Calculated properties

We ran r2SCAN+rVV10 with HSE06 band edges on a film of cubic CdS (110) on InGaP2 (100) [zincblende (110)] and found that its valence offset (film less substrate) is -1.02 eV and its conduction offset (film less substrate) is -0.694 eV. When BAs (111)A covered by Ag3Sn (100), fit 2 is calculated with r2SCAN+rVV10 (remark: this method failed a lab check: work of separation), the work of separation is 1.55 J/m². We ran r2SCAN+rVV10 with HSE06 band edges on a film of LiZnN (110) on Ca3PN (110) and found that its valence offset (film less substrate) is 0.874 eV and its conduction offset (film less substrate) is 1.15 eV. We ran r2SCAN+rVV10 with HSE06 band edges on I-42m Cu2ZnSiTe4(001) on C2/m Ga2O3(100) and found that its valence offset (film less substrate) is 3.67 eV and its conduction offset (film less substrate) is 0.384 eV. When SnSb2Te4/In2Se3-oct bilayer is calculated with r2SCAN+rVV10 with HSE06 band edges (remark: unreliable, as it has next to no gap; this method failed a lab check: barrier for holes), the hole barrier from the lower sheet into the upper is -1.70 eV. When Cu (100) covered by TaNi3 (001), fit 3 is calculated with r2SCAN+rVV10, the work of separation is 3.86 J/m², the shortest distance across is 2.37 Å and the contact potential is 0.311 eV. We ran r2SCAN+rVV10 with HSE06 band edges on a film of HgCdO2 (100) on hexagonal GaN (10-10) and found that its valence offset (film less substrate) is 0.491 eV and its conduction offset (film less substrate) is -0.858 eV. We ran r2SCAN+rVV10 with HSE06 band edges on P42/mnm MgF2(110) on R-3m Bi2Te2Se(0001) and found that its valence offset (film less substrate) is -5.91 eV and its conduction offset (film less substrate) is 3.42 eV. We ran r2SCAN on a film of NiSi on GaP (001) and found that its interface energy is 1.32 J/m². When Pm-3m LuMg(100) on Im-3m Ra(100) is calculated with r2SCAN+rVV10, the work of separation is 0.876 J/m², the shortest distance across is 3.78 Å and the contact potential is 0.838 eV. When P63/mmc Zn(0001) on Pmn21 Ag3AsS4(010) is calculated with r2SCAN+rVV10 (remark: this method failed a lab check: work of separation), the work of separation is 0.729 J/m². We ran r2SCAN on a film of YSi on Si (111) and found that its interface energy is 0.845 J/m².